Computed values

1. NiCuAl (#8), (010) facet, 5.5 Å thick film: DFT (PBE) DOS near E_F (about ±0.2 eV) 0.532 states/eV per atom